Crystal & System & Method & Remark & Result \\
\hline
Ge-H oxidation of GeH(GeH$_3$)F-H (Ge cluster model) by H$_2$O$_2$(aq) & 3 further explicit waters, etchant at 1 mol/L, multistep oxidation & r²SCAN-D4/SMD//B3LYP-D4 & this method missed its lab check; the change with temperature is unreliable; ωB97M-V's barriers for Ge and SiGe are far above those from measured etch rates & log₁₀(k$_{TST}$/s⁻¹) per bond (80 °C, [etchant] = 1 M) -3.6 \\
H2S adsorbed on bare TaC(100) & coverage 0.78 per nm², intact & RPBE & the same calculation in r2SCAN+rVV10 missed its lab check & adsorption energy E$_{ads}$ (negative = exothermic) -0.24 eV \\